DFT results

Task: estimate the r2SCAN+rVV10 result for Na2TlNpCl6 (sodium thallium neptunium chloride) (R3).
Answer: formation enthalpy -2.06 eV atom⁻¹

Task: estimate the r2SCAN result for La3Pd8Cu (R3m).
Answer: density of electronic states at εF 0.33 per eV per atom

Task: estimate the r2SCAN+rVV10 result for SrCoGa intermetallic (P4/nmm).
Answer: resistivity–mean free path product along the worst axis 36.0 ×10⁻¹⁶ Ω m²

Task: estimate the r2SCAN result for Y2Ga2Ge (yttrium gallium germanide) (C2/m).
Answer: reflectivity (450 nm) 48 %, reflectivity (550 nm) 49 %, reflectivity (633 nm) 48 % and reflectivity (650 nm) 48 %